We ran PET-OMat-S (machine-learned potential) on Ag2CdGeSe3Te [Cm] and found that its lowest ω_opt(Γ) (< 0 if imaginary) is 27.38 cm^-1.
When Ta2VRh [P4/mmm] is calculated with r²SCAN, the near-Fermi-level density of states (DOS, window half-width ≈ 0.2 eV) is 0.820 states/eV per atom and the average vF is 3.486 10⁵ m/s.
When RuCu5 [R32] is calculated with r²SCAN+SOC, the atomic volume is 12.0 Å3/atom.
We ran HSE12 on MgHfZn2 [Fm-3m] (remark: without LO-TO splitting) and found that its ω_max(Γ) is 252 cm^-1.